Computed values

In2CrGeSe6 (C2/c) was studied in r²SCAN+rVV10, where its nearest-neighbour Cr–Se distance equals 2.52 Å, its nearest-neighbour In–Se distance equals 2.56 Å and its nearest-neighbour Ge–Se distance equals 2.61 Å.

Within r2SCAN meta-GGA, monoclinic VRhKS3 (P21/m, no. 11) is found to have a nearest-neighbour V–S distance of 2.34 Å, a nearest-neighbour Rh–S distance of 2.36 Å and a nearest-neighbour K–S distance of 3.15 Å.

NiSn2 (P-1) was studied in r2SCAN meta-GGA, where its nearest-neighbour Ni–Sn distance equals 2.55 Å.

Within r2SCAN meta-GGA, tetragonal Rh4YLaSi4 (P4/mmm, no. 123) is found to have a nearest-neighbour Rh–Si distance of 2.39 Å, a nearest-neighbour Y–Si distance of 3.13 Å and a nearest-neighbour La–Si distance of 3.20 Å.